crystal, system, theory, remark, result
gas-phase abstraction Pt(MeCp)(CH3)3 + CF3 → Pt(cyclo[C(CH2)CHCHCHCH])(CH3)3 + CHF3, -, ωB97X-D3(BJ), -, reaction entropy at 298 K and 1 bar -3.2 J/(mol K); zero-point contribution to the reaction enthalpy -0.8 kJ/mol
non-crystalline In-Ga oxide of metal composition In:Ga = 1:1, "O atom (bonded to 4 Ga; 3.16 Å from the defect) at an O vacancy (charge 0; the missing O was bonded to 1 In and 2 Ga; nearest metals In at 1.3 Å, Ga at 1.6 Å, In at 3.5 Å, Ga at 3.5 Å and Ga at 3.5 Å)", LAK on r²SCAN geometries, such values missed their lab check; a learned potential made the glass; includes a lasting rearrangement of the glass, quadrupole coupling C_Q of ¹⁷O -4.02 MHz